Calculated properties

RPBE//rev-vdW-DF2 run on net ALD reaction TiCl4(g) + 4 SiH2Cl2(g) → TiSi2(s) + 8 HCl(g) + 2 SiCl2(g) (remark: this method missed its lab check, putting depositions too far uphill) finished: ZPE-uncorrected reaction energy (electronic energies only) = 8.63 eV, free energy change of the reaction at 200 °C, 1 bar of each gas = 5.30 eV, free energy change of the reaction at 300 °C, 1 bar of each gas = 4.66 eV, free energy change of the reaction at 400 °C, 1 bar of each gas = 4.01 eV
ωB97M-V with measured sublimation enthalpies and rev-vdW-DF2's formation energy of the solid run on net deposition reaction Ni(CH2CHCH2)2 (g) + 2 SiH3N(CH3)2 (g) -> NiSi2 (s) + 2 CH3CHCH2 (g) + 2 CH3NCH2 (g) + 3 H2 (g) (remark: this method missed its lab check) finished: enthalpy of reaction at 298 K = -0.80 eV
HSE06 run on 4H-SiC (space group P63mc, No. 186), nitrogen interstitial (N_i), 4H polytype, charge +2, spin 1/2, about Cs symmetry, nucleus: C with 1 N at 1.27 Å and 2 Si at 1.90 Å, 1.27 Å from the atom with the most spin finished: principal ¹³C hyperfine coupling constant of smallest magnitude = 16.1 MHz, intermediate-magnitude principal value of the ¹³C hyperfine tensor = -44.2 MHz, ¹³C hyperfine tensor eigenvalue with the largest absolute value = -50.5 MHz, core contribution to A_iso(¹³C) = -20.8 MHz
r²SCAN + Boltzmann transport with a constant relaxation time run on BaPtP (space group P213), r2SCAN structure (remark: this method missed its lab check on Hall coefficients for a constant mean free path; the mean Hall coefficient's sign depends on the scattering that is assumed) finished: initial slope dρ_H/dB of the ordinary Hall resistivity at 295 K (negative if electron-like) = -5.60 ×10⁻¹⁰ m³/C
HSE06 ΔSCF on r²SCAN geometries run on monoclinic HfO2 (space group P21/c, No. 14), tantalum interstitial (Ta_i), charge +1, atom: Ta with 7 O at 2.08 to 2.40 Å and 3 Hf at 2.57 to 2.83 Å, part of the defect (remark: such values missed their lab check, which had only other elements; the frozen core may make Ta's shifts 10 to 20% too large) finished: Ta 4f XPS chemical shift vs. Ta on the Hf site (q = +1) = -4.82 eV
r²SCAN+rVV10//rev-vdW-DF2 run on CO adsorbed on Mo(111) (remark: the same calculation in rev-vdW-DF2 missed its lab check on binding energies) finished: adsorption free energy in the harmonic approximation at 200 °C and 10 Pa = -1.01 eV, adsorption free energy in the harmonic approximation at 300 °C and 10 Pa = -0.77 eV, adsorption free energy in the harmonic approximation at 400 °C and 10 Pa = -0.53 eV
HSE06 run on H interstitial near the amorphous HfO2/amorphous SiO2 interface, 5.5 Å into the amorphous HfO2 from interface 2, bonded to 1 O at charge +2, bonded to 3 Hf at charge -1 (remark: one site in one model; a charge may be bound only by the small cell; this method missed its lab check) finished: a_iso (17O, atom with the most spin, q = +2) = -78.4 MHz
r²SCAN+rVV10//rev-vdW-DF2 run on SiFN(CH3)2_ads → SiN(CH3)2_ads + F_ads on silicon-terminated tetragonal WSi2(112) (remark: not checked against measurements) finished: ΔE_rxn (species adsorbed separately) = -0.12 eV
HSE06//r²SCAN+rVV10 run on diamond(100)-(2×1), with one H on each dimer atom (remark: a thin slab's edges, which may be those of its other face) finished: valence-band maximum (VBM) referenced to the vacuum level = -4.87 eV
r²SCAN-D4//ωB97X-D3(BJ) run on reactant complex of the gas-phase protolysis Rh(acac)(cod) + CH3OH → Rh(CH3O)(cod) + Hacac, singlet; Hacac: acetylacetone (enol), acac: acetylacetonate, cod: 1,5-cyclooctadiene (remark: not checked against measurements) finished: ΔH(298 K) relative to separated reactants = -27.9 kJ mol⁻¹
RPBE + transition-state theory with a kT/h prefactor run on O vacancy near the amorphous Al2O3/amorphous InGa3Zn2O8 interface, 1.7 Å into the amorphous InGa3Zn2O8 from interface 2, total charge 0, reaction: the O vacancy + H2 → 2 H on its cations (remark: one path at one site in one model; more than one step, with one saddle converged; not checked against measurements) finished: log10(kf/s⁻¹) with zero-point energy correction at 125 °C = -1.0, log10(kf/s⁻¹) with zero-point energy correction at 400 °C = 4.9, log10 of the reverse-reaction rate per second with zero-point vibrational energy correction, 125 °C = -0.2, log10 of the reverse-reaction rate per second with zero-point vibrational energy correction, 400 °C = 5.4
ωB97M-V//ωB97X-D3(BJ) run on gaseous SbEt2⁺, cation of: diethylantimony finished: multiplicity of the most stable spin state = 1
harmonic transition-state theory on rev-vdW-DF2 run on bond scission in MoOBr4* yielding MoBr4* + O* on hexagonal MoSi2(10-11) terminated by Si atoms (remark: this method missed its lab check on barriers; only an estimate, as no saddle converged; further bonds break past the saddle) finished: reactive sticking coefficient at 300 °C (log10) = 0.0
r²SCAN+rVV10 run on polar orthorhombic (Pca21) Hf0.5Zr0.5O2 with La on 6.25% of the cation sites and Ta on 6.25% of the cation sites, stress-free, one quasi-random Hf14Zr14La2Ta2O64 cell finished: theoretical density = 8.273 g/cm3, effective polar optical phonon frequency = 293 cm^-1
HSE06 run on α-quartz SiO2 (space group P3221), interstitial Ag, charge 0, spin 1/2, about C2 symmetry, nucleus: O with 2 Si at 1.61 Å, 3.38 Å from the atom with the most spin, mean of 2 alike (remark: this charge is never the stable one) finished: integrated p spin density inside the atomic PAW sphere = 0.003 electrons
scalar-relativistic r²SCAN run on N–Al pair (neutral atoms, isolated), lowest electronic state found, positive if the Al end is positive finished: dipole moment with the atoms 0.7 Å apart = -1.11 D, dipole moment with the atoms 0.8 Å apart = -0.73 D, dipole moment with the atoms 0.9 Å apart = -0.04 D, dipole moment with the atoms 1 Å apart = 1.12 D, dipole moment with the atoms 1.1 Å apart = 2.49 D, dipole moment with the atoms 1.2 Å apart = 3.16 D
LDA run on an NbOI2-type monolayer of NbOCl2, at +1% biaxial strain, relaxed from a polar start (remark: not checked against measurements) finished: lattice constant along the metal-oxygen chain axis = 3.859 Å, lattice constant along the halogen-bridged axis = 6.656 Å, thickness between the outermost atomic planes = 3.83 angstrom, metal dimerization (long minus short metal-metal distance across the halogen bridges) = 0.804 Å, 2D in-plane polarisation = 132 pC/m, mean effective charge of a metal cation over its polar off-centre shift = 10.3 e
ωB97M-V//ωB97X-D3(BJ) run on the gas-phase dissociation GeMe3(SiCl3) → GeMe3 + SiCl3 (remark: not checked against measurements) finished: D_0 = 3.37 eV
LAK on r²SCAN geometries run on InGaZnO4 (amorphous, low density, 5.24 g/cm³), Ga atom (bonded to 5 O at 1.87 to 1.97 Å), defect-free, quenched sample 1 (remark: such values missed their lab check; a learned potential made the glass) finished: ⁷¹Ga quadrupole coupling constant (C_Q) = 10.3 MHz
transition-state theory on r²SCAN-D4//PBE0-D3(BJ) run on gas-phase reaction GeH3Cl → GeH2 + HCl (remark: not checked against measurements; the saddle lies below the separated products) finished: decadic logarithm of k∞ in s⁻¹ at a temperature of 200 °C = -9.1, decadic logarithm of k∞ in s⁻¹ at a temperature of 300 °C = -5.0, decadic logarithm of k∞ in s⁻¹ at a temperature of 400 °C = -2.1
rev-vdW-DF2//r²SCAN+rVV10 run on bare GaN(10-10), etch step *NH + HF(g) → F (on 1 Ga) + *NH-H (HF splitting its H-F bond; once the site has reacted with 1 HF), 0.99 nm² cell (remark: not checked against measurements) finished: E_ads of the reactant (negative if bound) = -1.09 eV, E(product) − E(separated reactants) = -1.23 eV
HSE06 run on O interstitial near the amorphous HfO2/amorphous InGaZnO4 interface, 0.5 Å into the amorphous HfO2 from interface 1, bonded to 1 Hf + 1 O + 1 Zn at charge 0, bonded to 1 Hf + 1 In + 1 Zn at charge -2 (remark: one site in one model; includes a wider rearrangement of the stack; not converged with the cell's size; its depth differs with its charge; this method missed its lab check) finished: thermodynamic charge-state transition energy (0/-2) measured from the valence band top of amorphous InGaZnO4 = 2.01 eV, (0/-2) charge transition level below the CBM of amorphous InGaZnO4 = 0.62 eV, thermodynamic charge-state transition energy (0/-2) measured from the valence band top of amorphous HfO2 = 1.73 eV, (0/-2) charge transition level below the CBM of amorphous HfO2 = 3.82 eV
transition-state theory on HSE06-D3(BJ)//r²SCAN+rVV10 run on a-Si3N4 surface bearing 4.3 NH2 groups and 4.3 NH groups per nm², reaction N-H* + MoCl5 → N-MoCl4* + HCl at a full inhibitor layer of HCOOH (bound by HCOOH + NH2* → CHO2* + NH3; 4.3 per nm²), 1.16 nm² cell, gas at 10 Pa (remark: not checked against measurements; its edge-sharing tetrahedra may be unusually reactive; one patch of a glass that a learned potential made; the slab has a lower form; with estimated vibrations) finished: Arrhenius activation energy of the reaction from the adsorbed state at 400 °C = 1.15 eV, log10[k(400 °C)/s⁻¹] for the adsorbed precursor state reacting = 4.6, log10(k_−1/s⁻¹) for the reverse step at 400 °C = 4.2, log10 of the reaction probability per impingement at T = 400 °C = -4.4
LC-ωPBE-D3(BJ)/SMD//B3LYP-D4 with no outer waters run on aqueous equilibrium [WOF5]⁻ + HF ⇌ [WF6(OH)]⁻ (remark: not checked against measurements, and ωB97M-V/SMD's mean absolute error on binding constants is 8.1 log units) finished: log K value for the reaction at 25 °C = -13.0
transition-state theory with Eckart tunneling on PW6B95-D3(BJ)//ωB97X-D3(BJ) run on the gas-phase reaction Si(CH3)2(N(CH3)2)2 + cyclo[NHSiH2NHSiH2] → Si(CH3)2(N(CH3)2)(cyclo[NSiH2NHSiH2]) + HN(CH3)2, second reactant: a molecular model of a silazane ring of two Si; surface modeled: silicon nitride (remark: not checked against measurements; a structure keeps a stray imaginary mode) finished: log₁₀ of the second-order rate constant (cm³ molecule⁻¹ s⁻¹) in the infinite-pressure limit at 100 °C = -32.1, log₁₀ of the second-order rate constant (cm³ molecule⁻¹ s⁻¹) in the infinite-pressure limit at 200 °C = -28.7, log₁₀ of the second-order rate constant (cm³ molecule⁻¹ s⁻¹) in the infinite-pressure limit at 300 °C = -26.5, log₁₀ of the second-order rate constant (cm³ molecule⁻¹ s⁻¹) in the infinite-pressure limit at 400 °C = -24.9
RPBE+D4 run on interstitial C at the coincidence interface of Pnma NiSi(010) with two sheets of graphene, one solute atom per 1.13 nm², matched at 4:21 surface cells, rotated by 12.6°, graphene strained by 2.4% and 1% (remark: not checked against measurements; an idealized interface, with no sites tried inside the graphene) finished: segregation energy of the most favorable segregation site, with respect to an interstitial site in bulk NiSi (negative for binding) = -2.61 eV
transition-state theory on r²SCAN+rVV10 run on amorphous Al2O3 with 7.2 OH per nm², reaction O-H* + MoO2Cl2 → O-MoO2Cl* + HCl at a full inhibitor layer of tris(dimethylamino)(methyl)silane (bound by SiMe(NMe2)3 + H* → SiC5H15N2* + C2H7N; 1.8 per nm²), 1.11 nm² cell, gas at 10 Pa (remark: not checked against measurements; one patch of a glass that a learned potential made; other bonds change too; the slab has a lower form; with estimated vibrations) finished: Arrhenius activation energy of the reaction from the adsorbed state at 400 °C = 1.14 eV, log10 A (s⁻¹), reaction from the adsorbed state, 400 °C = 13.2, log10[k(400 °C)/s⁻¹] for the adsorbed precursor state reacting = 4.7, log10(k_−1/s⁻¹) for the reverse step at 400 °C = 9.9, log10 of the reaction probability per impingement at T = 400 °C = -4.1
PBE0-D3(BJ)/SMD//B3LYP-D4 run on aqueous-phase reaction of OH⁻ with the hydrogen-terminated Si10 cage that cleaves the SiH-Si bond at a corner representing the (111) surface, 3 further explicit waters, etchant at 1 mol/L, direct path with no adduct (remark: this method missed its lab check; the change with temperature is unreliable) finished: log₁₀(k_TST/s⁻¹) per bond (80 °C, [etchant] = 1 M) = 1.0
scalar-relativistic r²SCAN run on Li–Co pair (neutral atoms, isolated), lowest electronic state found, positive if the Co end is positive finished: dipole moment with the atoms 1.3 Å apart = -2.24 D, dipole moment with the atoms 1.4 Å apart = -2.51 D, dipole moment with the atoms 1.5 Å apart = -2.81 D, dipole moment with the atoms 1.6 Å apart = -3.01 D, dipole moment with the atoms 1.8 Å apart = -3.26 D, dipole moment with the atoms 2 Å apart = -3.53 D
HSE06-D3(BJ)//r²SCAN+rVV10 with a ωB97M-V cluster correction run on Si(100)-(2×1), with one Cl on each dimer atom, etch step (*Si)2(*SiCl)Si• + CCl4(g) → (*Si)2(*SiCl)SiCl + CCl3(g) (the dangling bond taking Cl from CCl4), 1.18 nm² cell (remark: not checked against measurements) finished: net energy change from isolated reactants to isolated products = -1.33 eV, energy of the adsorbed products relative to the separated reactants = -1.60 eV, desorption energy of the gas-phase product = 0.27 eV
r²SCAN-D4//ωB97X-D3(BJ) run on gas-phase dissociative ionization e⁻ + Co(acac) → Co⁺ + acac + 2 e⁻, acac: acetylacetonato (remark: not checked against measurements) finished: thermodynamic threshold (T = 0 K) = 11.84 eV
rev-vdW-DF2 run on Al(CH2CHCH2)Cl2/IrAl(110) with mixed Al/Ir termination finished: minimum adsorbate–surface Al–Ir distance = 2.48 angstrom, shortest bond between an Al atom of the adsorbate and an Al atom of the surface = 2.89 angstrom, minimum adsorbate–surface C–Ir distance = 2.21 angstrom, minimum adsorbate–surface Cl–Ir distance = 2.52 angstrom, aluminum–carbon bond length in the adsorbate = 2.05 angstrom, longest C–C bond in the adsorbed species = 1.51 angstrom